CH3 adsorbed on Mo(110) precovered with 1.7 C6H6 per nm², 1.75 nm² cell by r2SCAN+rVV10//rev-vdW-DF2 (remark: the same calculation in rev-vdW-DF2 missed its lab check on clean surfaces; the clean surface's cell may differ in width) → weakening of adsorption relative to the clean surface (positive if weaker) 0.08 eV
SiH2I* on iPr-amd-precovered Si-terminated CoSi2(111) (1.3 iPr-amd per nm²), 1.49 nm² cell, iPr-amd: N,N'-diisopropylacetamidinate by RPBE//rev-vdW-DF2 (remark: the same calculation in rev-vdW-DF2 missed its lab check on clean surfaces; the clean surface's cell may differ in width) → weakening of adsorption relative to the clean surface (positive if weaker) 0.79 eV
SiH2I on the Si-terminated (110) surface of Mo3Si precovered with 8.9 Cl/nm², cell cross-section 1.35 nm^2 by rev-vdW-DF2 (remark: this method missed its lab check on clean surfaces; the layer rearranges into a higher form than its reference, and a lower one may exist; an adsorbed state may be short-lived) → weakening of adsorption relative to the clean surface (positive if weaker) 1.75 eV
N2H4* on Rh(211) at an EtCp precoverage of 1.7 nm⁻², cell cross-section 1.78 nm^2 by rev-vdW-DF2 (remark: this method missed its lab check on clean surfaces; the clean surface's cell may differ in width) → weakening of adsorption relative to the clean surface (positive if weaker) 0.33 eV
SiHCl3 adsorbed on Co/Si-terminated CoSi(100) precovered with 8.5 Cl per nm², 1.17 nm² cell by r2SCAN+rVV10//rev-vdW-DF2 (remark: the same calculation in rev-vdW-DF2 missed its lab check on clean surfaces; the surface itself rearranges; a pose with a barely broken bond is lower; an adsorbed state may be short-lived; it may split as it lands; the slab's lower magnetic state isn't used; it binds differently on the clean surface) → weakening of adsorption relative to the clean surface (positive if weaker) 0.89 eV
SiHCl3 adsorbate on the Si termination of NbSi2(10-12) with an existing N(CH3)2 adlayer (3.9 N(CH3)2 nm⁻²), cell cross-section 1.53 nm^2 by optB88-vdW//rev-vdW-DF2 (remark: the same calculation in rev-vdW-DF2 missed its lab check on clean surfaces; an adsorbed state may be short-lived) → weakening of adsorption relative to the clean surface (positive if weaker) -0.04 eV
(CH3)3CNH2 adsorbed on Ir(111) precovered with 7.8 NH per nm², 1.03 nm² cell by optB88-vdW//rev-vdW-DF2 (remark: the same calculation in rev-vdW-DF2 missed its lab check on clean surfaces; the layer has a lower arrangement that the search missed; it binds differently on the clean surface) → weakening of adsorption relative to the clean surface (positive if weaker) 0.87 eV
SiH2I2 adsorbed on CsCl-type RuSi(110), Ru/Si termination, O precoverage 12.3 nm⁻², cell cross-section 0.97 nm^2 by r2SCAN+rVV10//rev-vdW-DF2 (remark: the same calculation in rev-vdW-DF2 missed its lab check on clean surfaces; the surface itself rearranges; the layer rearranges into a lower form than its reference; it may split as it lands; the search may have missed a lower arrangement of the layer; may include a further rebuilding of the surface; it binds differently on the clean surface) → weakening of adsorption relative to the clean surface (positive if weaker) 1.41 eV